According to rev-vdW-DF2//r²SCAN+rVV10, the reaction [C6H6N]* + Ru(EtCp)2 → EtCp* + [C6H6N]Ru(EtCp) (Ru(EtCp)2 = bis(ethylcyclopentadienyl)ruthenium) at a full inhibitor layer of aniline (bound by aniline + OH* → C6H6N* + H2O; 4.9 per nm²) on (0001)-oriented wurtzite ZnO with a hydroxyl-terminated surface carrying 5.6 bridged OH groups/nm² (1.44 nm² cell) (remark: not checked against measurements; a surface atom is drawn up, over an unknown barrier; from a constrained structure, not a true saddle; the polar slab has an unscreened field) has a transition-state energy (relative to the separated reactants) of 4.91 eV and an activation barrier (from the adsorbed state) of 5.59 eV. At the r²SCAN+rVV10 level, the reaction Hf(NMe2)4 → Hf(NMe2)3* + NMe2* (Hf(NMe2)4 = tetrakis(dimethylamido)hafnium) at a full inhibitor layer of pinacolborane (bound by HBpin → BC6H12O2* + ½ H2; 2.7 per nm²) on bare W(110) slab (1.48 nm² cell) (remark: not checked against measurements; from a constrained structure, not a true saddle; the inhibitors move aside, over an unknown barrier) shows a transition-state energy (relative to the separated reactants) of 3.92 eV, an activation barrier (from the adsorbed state) of 4.69 eV and a shift of the transition-state energy by the inhibitor (inhibited less uninhibited surface, each at its best site) of 7.51 eV. At the rev-vdW-DF2//r²SCAN+rVV10 level, the reaction [C3H5O]* + Ru(EtCp)2 → EtCp* + [C3H5O]Ru(EtCp)* (Ru(EtCp)2 = bis(ethylcyclopentadienyl)ruthenium) at a full inhibitor layer of acetone (bound by acetone → C3H5O* + ½ H2; 3.4 per nm²) on bare (100) face of TiN (1.78 nm² cell) (remark: not checked against measurements; from a constrained structure, not a true saddle) shows a transition-state energy (relative to the separated reactants) of 4.38 eV and an activation barrier (from the adsorbed state) of 4.99 eV. At the rev-vdW-DF2//r²SCAN+rVV10 level, the reaction TiBr4 → TiBr4* (between the inhibitors) at a full inhibitor layer of (dimethylamino)trimethylsilane (bound by SiMe3(NMe2) → SiC5H14N* + ½ H2; 1.9 per nm²) on bare Ru(0001) (1.57 nm² cell) (remark: not checked against measurements; the inhibitors move aside, over an unknown barrier; the top may be a constrained point on the way into the layer) shows a transition-state energy (relative to the separated reactants) of -0.54 eV. At the optB88-vdW//r²SCAN+rVV10 level, the reaction O-H* + HfCp(OMe)3 → O-Hf(C5H5)(OMe)2* + MeOH (HfCp(OMe)3 = (cyclopentadienyl)trimethoxohafnium) at a full inhibitor layer of aniline (bound by aniline + OH* → C6H6N* + H2O; 4.2 per nm²) on amorphous HfO2 with 6.7 OH per nm² (1.19 nm² cell) (remark: not checked against measurements; a surface atom is drawn up, over an unknown barrier; an unconfirmed saddle; one patch of a glass that a learned potential made) shows a transition-state energy (relative to the separated reactants) of 1.21 eV, an activation barrier (from the adsorbed state) of 2.06 eV and a shift of the transition-state energy by the inhibitor (inhibited less uninhibited surface, each at its best site) of 3.07 eV. According to rev-vdW-DF2//r²SCAN+rVV10, the reaction Ru(dmpd)2 → Ru(dmpd)* + dmpd* (Ru(dmpd)2 = bis(2,4-dimethylpentadienyl)ruthenium) at a full inhibitor layer of butanethiol (bound by BuSH → C4H9S* + ½ H2; 6.1 per nm²) on bare Cu(111) slab (1.48 nm² cell) (remark: not checked against measurements; a surface atom is drawn up, over an unknown barrier; from a constrained structure, not a true saddle) has a transition-state energy (relative to the separated reactants) of 3.87 eV, an activation barrier (from the adsorbed state) of 4.25 eV and a shift of the transition-state energy by the inhibitor (inhibited less uninhibited surface, each at its best site) of 2.97 eV. At the r²SCAN+rVV10 level, the reaction Ru(EtCp)2 → RuC14H17* + H* (Ru(EtCp)2 = bis(ethylcyclopentadienyl)ruthenium) at a full inhibitor layer of butanethiol (bound by BuSH → C4H9S* + H*; 0.7 per nm²) on dried amorphous SiO2, with strained, exposed Si and 1.4 free OH per nm² (1.45 nm² cell) (remark: not checked against measurements; from a constrained structure, not a true saddle; one patch of a glass that a learned potential made; the slab has a lower form) shows a transition-state energy (relative to the separated reactants) of 1.07 eV and an activation barrier (from the adsorbed state) of 2.05 eV. According to r²SCAN+rVV10, the reaction MoO2Cl2 → MoO2Cl* + Cl* at a full inhibitor layer of butylphosphonic acid (bound by BuPO3H2 → PC4H10O3* + H*; 2.8 per nm²), less one molecule per cell, on (0001) surface of wurtzite CoO bearing 5.7 bridging OH groups per square nanometre, representing cobalt native oxide (1.40 nm² cell) (remark: not checked against measurements; the inhibitors move aside, over an unknown barrier) has a transition-state energy (relative to the separated reactants) of -2.25 eV, a shift of the transition-state energy by the inhibitor (inhibited less uninhibited surface, each at its best site) of 0.23 eV and a reaction energy (from the separated reactants to the adsorbed products) of -2.36 eV. At the rev-vdW-DF2//r²SCAN+rVV10 level, the reaction Hf(NMe2)4 → Hf(NMe2)3* + NMe2* (Hf(NMe2)4 = tetrakis(dimethylamido)hafnium) at a full inhibitor layer of butanethiol (bound by BuSH → C4H9S* + H*; 3.6 per nm²) on bare Si-Co-Si-terminated CoSi2(111) surface (1.10 nm² cell) (remark: not checked against measurements; a surface atom is drawn up, over an unknown barrier; from a constrained structure, not a true saddle) shows a transition-state energy (relative to the separated reactants) of 4.59 eV, an activation barrier (from the adsorbed state) of 5.32 eV and a shift of the transition-state energy by the inhibitor (inhibited less uninhibited surface, each at its best site) of 7.18 eV. At the optB88-vdW//r²SCAN+rVV10 level, the reaction [C6H5N]H* + InMe3 → [C6H5N]InMe2* + CH4 (InMe3 = trimethylindium) at a full inhibitor layer of aniline (bound by aniline + OH* → C6H6N* + H2O; 4.5 per nm²), less one molecule per cell, on amorphous Al2O3 with 7.2 OH per nm² (1.11 nm² cell) (remark: not checked against measurements; one patch of a glass that a learned potential made; the slab has a lower form) shows a transition-state energy (relative to the separated reactants) of 0.31 eV, an activation barrier (from the adsorbed state) of 1.54 eV, a reaction energy (from the separated reactants to the adsorbed products) of -1.01 eV and a reaction energy (from the separated reactants to the separated products) of -1.07 eV. At the r²SCAN+rVV10 level, the reaction O-H* + Ru(EtCp)2 → O-Ru(EtCp)* + EtCpH (Ru(EtCp)2 = bis(ethylcyclopentadienyl)ruthenium) at a full inhibitor layer of acetic acid (bound by AcOH + OH* → C2H3O2* + H2O; 3.8 per nm²), less one molecule per cell, on disordered RuO2 adlayer on Ru(0001) with surface OH coverage of 3.8 per nm² (model of native RuOx on Ru) (1.57 nm² cell) (remark: not checked against measurements; one patch of a glass that a learned potential made; the reference layer relaxed to a lower form) shows a transition-state energy (relative to the separated reactants) of 1.13 eV, an activation barrier (from the adsorbed state) of 2.13 eV, a shift of the transition-state energy by the inhibitor (inhibited less uninhibited surface, each at its best site) of 0.85 eV, a reaction energy (from the separated reactants to the adsorbed products) of 0.15 eV and a reaction energy (from the separated reactants to the separated products) of 1.16 eV.